Task: estimate the DFT (PBEsol) result for ordered Cd0.5Zn0.5F2 (Cmmm) (at a pressure of 3 GPa).
Answer: largest F–ligand distance in the first coordination shell 2.204 Å and volume change -2.816 %

Task: estimate the DFT (PBE) result for indium oxyfluoride (InOF) (Fddd) (+0.75% (010) biaxial strain).
Answer: largest F–ligand distance in the first coordination shell 2.154 Å and lattice strain Δd/d_0 of the (010) planes -0.756 %

Q: What does r2SCAN meta-GGA give for CrF2 (P21/c) (+2.25% uniaxial strain along [100])?
A: The largest F–ligand distance in the first coordination shell is 1.997 Å and the strain averaged over the two transverse directions is -0.766 %.

Task: estimate the PBE+D3(BJ) result for HfF2I2 (Cmmm) (at a pressure of 0.5 GPa).
Answer: largest F–ligand distance in the first coordination shell 2.065 Å and volume change -2.208 %

Task: estimate the DFT (PBEsol) result for NaCoZr2F11 (C2/m) (-1% uniaxial strain parallel to [010]).
Answer: largest F–ligand distance in the first coordination shell 2.505 Å and strain averaged over the two transverse directions 0.160 %

Q: What does DFT (PBEsol) give for Mg3CoF8 (Cmmm) (+1% (100) biaxial strain)?
A: The largest F–ligand distance in the first coordination shell is 2.061 Å and the lattice strain Δd/d_0 of the (100) planes is -0.423 %.

Task: estimate the DFT (PBEsol) result for MnNi3F8 (P2/m) (-0.8% biaxial strain in the (001) plane).
Answer: largest F–ligand distance in the first coordination shell 2.067 Å and lattice strain Δd/d_0 of the (001) planes 1.146 %

Q: What does DFT (PBE) give for CoPdF4 (Cmmm) (+1% (001) biaxial strain)?
A: The largest F–ligand distance in the first coordination shell is 2.247 Å and the lattice strain Δd/d_0 of the (001) planes is -1.118 %.

Q: What does r2SCAN+D3(BJ) give for alpha-silver difluoride (-2% uniaxial strain parallel to [100])?
A: The largest F–ligand distance in the first coordination shell is 2.091 Å and the strain averaged over the two transverse directions is 0.866 %.

Task: estimate the DFT (PBE) result for Fe4O3F5 (Amm2) (-1.5% uniaxial strain parallel to [010]).
Answer: largest F–ligand distance in the first coordination shell 2.173 Å and strain averaged over the two transverse directions 0.328 %

Task: estimate the r2SCAN meta-GGA result for Li4Co3OF8 (Cm) (+2% biaxial strain in the (100) plane).
Answer: largest F–ligand distance in the first coordination shell 2.214 Å and lattice strain Δd/d_0 of the (100) planes -1.464 %

Q: What does DFT (PBE) give for La2Y2N3F3 (Pm) (-1.6% uniaxial strain parallel to [001])?
A: The largest F–ligand distance in the first coordination shell is 3.157 Å and the strain averaged over the two transverse directions is 0.668 %.

Task: estimate the r2SCAN+D3(BJ) result for PHF2 (P212121).
Answer: largest F–ligand distance in the first coordination shell 1.611 Å

Task: estimate the DFT (PBE) result for β-bismuth fluoride (-3% (001) biaxial strain).
Answer: largest F–ligand distance in the first coordination shell 3.109 Å and lattice strain Δd/d_0 of the (001) planes 5.341 %

Task: estimate the r2SCAN+D3(BJ) result for AuO2F6 (P-1).
Answer: largest F–ligand distance in the first coordination shell 1.920 Å

Q: What does DFT (PBEsol) give for Re2N3F3 (C2) (+1.5% uniaxial strain parallel to [001])?
A: The largest F–ligand distance in the first coordination shell is 2.076 Å and the strain averaged over the two transverse directions is -0.417 %.

Task: estimate the DFT (PBEsol) result for Sr2CaF6 (Immm) (+1.2% (001) biaxial strain).
Answer: largest F–ligand distance in the first coordination shell 3.031 Å and lattice strain Δd/d_0 of the (001) planes -1.009 %

Q: What does DFT (PBE) give for HfNF (P-1) (+2% (001) biaxial strain)?
A: The largest F–ligand distance in the first coordination shell is 2.465 Å and the lattice strain Δd/d_0 of the (001) planes is -1.348 %.

Task: estimate the DFT (PBE) result for LiZnF3 (Cmcm).
Answer: largest F–ligand distance in the first coordination shell 2.122 Å

Task: estimate the DFT (PBE) result for KCrF3 (C2/m) (-2.4% biaxial strain in the (001) plane).
Answer: largest F–ligand distance in the first coordination shell 2.009 Å and lattice strain Δd/d_0 of the (001) planes 3.113 %

Task: estimate the DFT (PBEsol) result for MnCoF4 (Cmmm) (-0.8% uniaxial strain parallel to [100]).
Answer: largest F–ligand distance in the first coordination shell 2.098 Å and strain averaged over the two transverse directions 0.191 %

Task: estimate the PBE+D3(BJ) result for vanadyl trifluoride (VOF3) (Pnc2) (-0.75% (100) biaxial strain).
Answer: largest F–ligand distance in the first coordination shell 1.913 Å and lattice strain Δd/d_0 of the (100) planes 0.117 %

Task: estimate the DFT (PBE) result for SnMoO4F2 (Pmmm) (at 6 GPa).
Answer: largest F–ligand distance in the first coordination shell 2.033 Å and volume change -4.079 %

Q: What does rev-vdW-DF2 give for Cd2ZnF6 (Immm) (at 3 GPa)?
A: The largest F–ligand distance in the first coordination shell is 2.830 Å and the volume change is -2.577 %.

Q: What does rev-vdW-DF2 give for GeF2 (P212121)?
A: The largest F–ligand distance in the first coordination shell is 1.922 Å.

Q: What does DFT (PBEsol) give for NaCoF4 (Cmmm) (-0.5% (001) biaxial strain)?
A: The largest F–ligand distance in the first coordination shell is 2.008 Å and the lattice strain Δd/d_0 of the (001) planes is 0.277 %.